Computed values

At the r2SCAN+rVV10 level, La$_2$O$_3$-doped SiO$_2$ glass (16.3 mol% La$_2$O$_3$) (remark: a learned potential made the glass) shows a mean Born effective charge (BEC) on lanthanum atoms of 3.91 e, a mean Born effective charge (BEC) on oxygen atoms of -1.85 e and a mean Born effective charge (BEC) on silicon atoms of 3.26 e.

According to r2SCAN+rVV10, glassy Si₂₉.₁Ca₉.₂O₅₀.₆N₁₁.₁ (remark: a learned potential made the glass) has a mean Born effective charge (BEC) on calcium atoms of 2.38 e, a mean Born effective charge (BEC) on nitrogen atoms of -2.08 e, a mean Born effective charge (BEC) on oxygen atoms of -1.78 e and a mean Born effective charge (BEC) on silicon atoms of 3.15 e.

According to r2SCAN+rVV10, Al$_2$O$_3$/P$_2$O$_5$-doped SiO$_2$ glass (15.2 mol% Al$_2$O$_3$ and 6.7 mol% P$_2$O$_5$) (remark: a learned potential made the glass) has a mean Born effective charge (BEC) on aluminum atoms of 2.71 e, a mean Born effective charge (BEC) on oxygen atoms of -1.61 e, a mean Born effective charge (BEC) on phosphorus atoms of 3.50 e and a mean Born effective charge (BEC) on silicon atoms of 3.21 e.

At the r2SCAN+rVV10 level, SiO$_2$-ZrO$_2$-B$_2$O$_3$ glass (25.7 mol% ZrO$_2$ and 11.7 mol% B$_2$O$_3$, balance SiO$_2$) (remark: a learned potential made the glass) shows a mean Born effective charge (BEC) on boron atoms of 2.30 e, a mean Born effective charge (BEC) on oxygen atoms of -1.80 e, a mean Born effective charge (BEC) on silicon atoms of 3.41 e and a mean Born effective charge (BEC) on zirconium atoms of 4.39 e.

At the r2SCAN+rVV10 level, Se$_{49}$Ge$_{25}$Ga$_{20}$As$_6$ glass (remark: a learned potential made the glass) shows a mean Born effective charge (BEC) on arsenic atoms of -0.67 e, a mean Born effective charge (BEC) on gallium atoms of 2.51 e, a mean Born effective charge (BEC) on germanium atoms of 1.93 e and a mean Born effective charge (BEC) on selenium atoms of -1.91 e.

At the r2SCAN+rVV10 level, amorphous Si84Zr16 oxynitride with 57% N (remark: a learned potential made the glass) shows a mean Born effective charge (BEC) on nitrogen atoms of -2.42 e, a mean Born effective charge (BEC) on oxygen atoms of -2.04 e, a mean Born effective charge (BEC) on silicon atoms of 3.31 e and a mean Born effective charge (BEC) on zirconium atoms of 4.56 e.

At the r2SCAN+rVV10 level, amorphous Ti56Nb44 oxide (remark: a learned potential made the glass) shows a mean Born effective charge (BEC) on niobium atoms of 6.34 e, a mean Born effective charge (BEC) on oxygen atoms of -2.58 e and a mean Born effective charge (BEC) on titanium atoms of 5.30 e.

At the r2SCAN+rVV10 level, amorphous Si58Al42 oxynitride with 18% N (remark: a learned potential made the glass) shows a mean Born effective charge (BEC) on aluminum atoms of 2.76 e, a mean Born effective charge (BEC) on nitrogen atoms of -2.07 e, a mean Born effective charge (BEC) on oxygen atoms of -1.77 e and a mean Born effective charge (BEC) on silicon atoms of 3.18 e.

According to r2SCAN+rVV10, Bi$_2$O$_3$-Nb$_2$O$_5$ glass (41 mol% Nb$_2$O$_5$, balance Bi$_2$O$_3$) (remark: a learned potential made the glass) has a mean Born effective charge (BEC) on bismuth atoms of 4.40 e, a mean Born effective charge (BEC) on niobium atoms of 5.79 e and a mean Born effective charge (BEC) on oxygen atoms of -2.58 e.

At the r2SCAN+rVV10 level, amorphous Hf57Al36Zr7 oxide (remark: a learned potential made the glass) shows a mean Born effective charge (BEC) on aluminum atoms of 2.97 e, a mean Born effective charge (BEC) on hafnium atoms of 4.82 e, a mean Born effective charge (BEC) on oxygen atoms of -2.30 e and a mean Born effective charge (BEC) on zirconium atoms of 4.95 e.

According to r2SCAN+rVV10, amorphous Hf57Al23Mg20 oxide (remark: a learned potential made the glass) has a mean Born effective charge (BEC) on aluminum atoms of 2.91 e, a mean Born effective charge (BEC) on hafnium atoms of 4.76 e, a mean Born effective charge (BEC) on magnesium atoms of 2.15 e and a mean Born effective charge (BEC) on oxygen atoms of -2.27 e.

At the r2SCAN+rVV10 level, amorphous Ta68Hf18Y14 oxide (remark: a learned potential made the glass) shows a mean Born effective charge (BEC) on hafnium atoms of 5.23 e, a mean Born effective charge (BEC) on oxygen atoms of -2.44 e, a mean Born effective charge (BEC) on tantalum atoms of 5.90 e and a mean Born effective charge (BEC) on yttrium atoms of 4.15 e.

According to r2SCAN+rVV10, Te$_{60}$Si$_{23}$As$_{17}$ glass (remark: a learned potential made the glass) has a mean Born effective charge (BEC) on arsenic atoms of 0.32 e, a mean Born effective charge (BEC) on silicon atoms of 1.76 e and a mean Born effective charge (BEC) on tellurium atoms of -0.76 e.

According to r2SCAN+rVV10, amorphous Si85Ca15 oxynitride with 52% N (remark: a learned potential made the glass) has a mean Born effective charge (BEC) on calcium atoms of 2.44 e, a mean Born effective charge (BEC) on nitrogen atoms of -2.27 e, a mean Born effective charge (BEC) on oxygen atoms of -1.92 e and a mean Born effective charge (BEC) on silicon atoms of 3.19 e.

At the r2SCAN+rVV10 level, K$_2$O-doped SiO$_2$ glass (17.6 mol% K$_2$O) (remark: a learned potential made the glass; the cells have voids) shows a mean Born effective charge (BEC) on potassium atoms of 1.17 e, a mean Born effective charge (BEC) on oxygen atoms of -1.59 e and a mean Born effective charge (BEC) on silicon atoms of 3.03 e.

At the r2SCAN+rVV10 level, amorphous Al83Hf17 oxynitride with 43% N (remark: a learned potential made the glass) shows a mean Born effective charge (BEC) on aluminum atoms of 2.71 e, a mean Born effective charge (BEC) on hafnium atoms of 4.38 e, a mean Born effective charge (BEC) on nitrogen atoms of -2.48 e and a mean Born effective charge (BEC) on oxygen atoms of -2.15 e.